DFT (PBEsol) run on rhombohedral V3Mn2Al2 [R-3m], (10-11) facet, thickness t = 7.0 Å finished: total magnetic moment per atom = 0.32 μB/atom
SevenNet-0 (machine-learned potential) run on orthorhombic Ba4Al4P4ON [Cmmm] finished: volume = 25.1 A^3/atom
vdW-DF3-opt2 run on rhombohedral Ca3BiO6 [R-3] finished: electronic DOS in a window of about ±0.4 eV centered on the Fermi energy = 0.995 states/eV per atom
DFT (PBEsol) run on tetragonal IrRh2Ni5 [I4/mmm], Ru_Ir, 1/4 substitution finished: cell parameter a = 5.143 Å, lattice parameter c = 7.103 Å, average distance from the impurity site to the 12 nearest atoms = 2.542 Å, volume change per atom = -0.228 %